Simulation summary

crystal	system	functional	remark	result
nonpolar orthorhombic Pbcn polymorph of HfO2 at an Cd cation fraction of 9.38% and a compensating O-vacancy site fraction of 4.69%	0 GPa, Hf29Cd3O61 quasirandom supercell, single configuration	r²SCAN+rVV10	-	Q_Bader(Cd), mean 1.33 e; Q_Bader(Hf), mean 2.72 e; Q_Bader(O), mean -1.36 e
Pca2₁ Hf0.5Zr0.5O2 with 9.38% Cd on cation sites, compensated by vacancies on 4.69% of O sites	0 GPa, Zr15Hf14Cd3O61 quasirandom supercell, single configuration	r²SCAN+rVV10	the polar phase is strongly distorted; a more distorted form of the stress-free polar phase is lower	Q_Bader(Cd), mean 1.35 e; Q_Bader(Hf), mean 2.72 e; Q_Bader(Zr), mean 2.69 e; Q_Bader(O), mean -1.35 e
tetragonal (P42/nmc) Hf0.5Zr0.5O2 with Cd on 6.25% of the cation sites and compensating vacancies on 3.12% of the O sites	stress-free, one quasi-random Hf15Zr15Cd2O62 cell	r²SCAN+rVV10	the tetragonal cell is distorted, and is tetragonal only on average	Q_Bader(Cd), mean 1.36 e; Q_Bader(Hf), mean 2.73 e; Q_Bader(Zr), mean 2.69 e; Q_Bader(O), mean -1.36 e